First-principles data

We ran r2SCAN on RaBa₃Nb₄O₁₄ (space group P2₁, no. 4) and found that its density is 6.07 g/cc, its ΔE vs. competing phases is 17 meV per atom and its E_coh is 6.47 eV atom⁻¹. We ran r²SCAN+rVV10 on rhombohedral Cr₂Se₃ (space group R3̄, no. 148) and found that its density is 5.63 g/cc, its ΔE vs. competing phases is -25 meV per atom, its E_coh is 3.95 eV atom⁻¹ and its Fermi-level density of states is 0.03 per eV per atom. As measured, Cr2Se3 (M (monoclinic, I2/m), C2/m) has a density of 5.84 g/cm³ (X-ray density). As measured, Cr2Se3 (phase not stated) has a cohesive energy of 3.47 eV per atom (heats of formation). We ran r2SCAN on Na2MgNiAs2 (space group P4/nmm) and found that its density is 3.81 g/cc, its E_coh is 2.97 eV atom⁻¹ and its Fermi-level density of states is 0.293 per eV per atom. When CsLiF₂ (space group C2/c, no. 15) is calculated with r2SCAN, the density is 4.17 g/cc, the ΔE vs. competing phases is -5 meV per atom and the E_coh is 4.02 eV atom⁻¹.